| Formula | Symmetry | Method | Result |
|---|---|---|---|
| Cs2ZrBr4F2 | C2/m | r2SCAN+rVV10 | b-axis hole effective mass 2.1 m0; effective hole mass along a direction tilted 11° from the normal to the b–c plane 2.2 m0; effective mass of holes at 11° to the c-axis 5.4 m0 |
| CsCl-type TiRh | - | r2SCAN meta-GGA | absorptive part of the interband relative permittivity at 3 eV 20; absorptive part of the interband relative permittivity at 5 eV 13 |